Computed values

Formula  Symmetry  Case  Functional  Remark  Result  experiment
O3-NaScO2  -  at 8 GPa  mBJ  -  theoretical E_g 5.64 eV  -
tetragonal InB3P4  P-4m2, tetragonal  -  LDA  -  heat of formation -0.14 eV/atom  -
hexagonal MoRu5  P-6m2, hexagonal  -  PET-MAD-S 1.6 (machine-learned potential)  -  average volume per atom 13.9 Å³/atom  -
tetragonal LiZnSb (lithium zinc antimonide)  P4/nmm, tetragonal  -  PBEsol  -  average volume per atom 20.1 Å³/atom  -
cubic boron arsenide  -  at 3 GPa  LDA  -  electron band mass 0.29 m_0  -
tetragonal ScGaAl2N4  P4mm, tetragonal  -  PBEsol  -  heat of formation -1.18 eV/atom  -
trigonal Zr2CP  P-3m1, trigonal  -  r2SCAN  -  Debye characteristic temperature from elastic data 469.4 K  -
tetragonal Al2BP3  I-4m2, tetragonal  -  HSE06  -  theoretical direct gap E_g,dir 1.790 eV  -
MgCdBeS3  P3m1  -  PBEsol  -  elastic stiffness c13 47.63 GPa; elastic stiffness c33 143.2 GPa; elastic stiffness c44 13.75 GPa; VRH Poisson's ratio 0.364; longitudinal wave velocity of the polycrystalline aggregate 5.277 km/s; v_t (polycrystal) 2.438 km/s  -
TaNbC  P-3m1  2 + 2 superlattice  r2SCAN  -  heat of formation -0.68 eV/atom  -
YGaN2  P3m1  -  PBEsol  doubtful  relative permittivity ε_r (electronic contribution, averaged over directions) 7.385; static refractive index n(0) averaged over directions 2.717  -
OsSi  Pm-3m  -  r2SCAN  doubtful  electrical resistivity at 300 K 4.6 μΩ-cm  -
tetragonal ZrTiN  P4/nmm, tetragonal  -  PBEsol  -  crystallographic density D_x 6.248 g/cc; average nearest-neighbor distance ⟨d_NN⟩ 2.117 Å; a-axis lattice constant 2.989 Å; cell parameter along the c axis 9.109 Å; average Ti-site bond length (5 nearest neighbors) 2.104 Å  -
rhombohedral TaTiC2  R3m, rhombohedral  -  r2SCAN  -  heat of formation -0.35 eV/atom  -
tetragonal CdZn2Te3  I-4m2, tetragonal  -  PBEsol  -  average volume per atom 29.9 Å³/atom  -
trigonal ScInGaN3  P3m1, trigonal  -  PBE  -  average volume per atom 11.4 Å³/atom  -
rutile zinc fluoride  P4_2/mnm, tetragonal  at 3 GPa  HSE06@PBE  -  theoretical direct gap E_g,dir 6.159 eV  ZnF2 (P42/mnm) at ambient pressure: band gap = 7.0 eV
rhombohedral TaVMoC2  R3m, rhombohedral  -  PBE  -  density of states N(E) averaged over approximately E_F ± 0.2 eV 0.619 states/eV per atom  -
Ru2Ir  P-3m1  -  PBEsol  -  Debye characteristic temperature from elastic data 530.2 K  -
trigonal CsAu3Se2  P-3m1, trigonal  -  PBE0  -  theoretical E_g 3.07 eV  -
hexagonal Zr2RuC  P6_3/mmc, hexagonal  -  PBEsol  without LO-TO splitting  top zone-centre optical mode 533 cm-1  -
tetragonal SrRh2Ge2  I4/mmm, tetragonal  -  PBE  -  theoretical E_g 0.00 eV  -
δ-WN  P-6m2  -  LDA  -  density of states N(E) averaged over approximately E_F ± 0.2 eV 0.478 states/eV per atom; average v_F 7.480 10⁵ m/s  -
Rb  Im-3m  at 4 GPa  PBEsol  -  K_0 14 GPa  Rb (bcc, Im-3m) at ambient pressure: bulk modulus = 2.5 GPa